According to r2SCAN+U, yavapaiite (KFe(SO$_4$)$_2$) has an elastic tensor component C$_{44}$ of 19.1 GPa, an elastic tensor component C$_{55}$ of 17.1 GPa, an elastic tensor component C$_{66}$ of 30.8 GPa, an elastic tensor component C$_{15}$ of -8.2 GPa, an elastic tensor component C$_{25}$ of -5.2 GPa and an elastic tensor component C$_{35}$ of -5.6 GPa.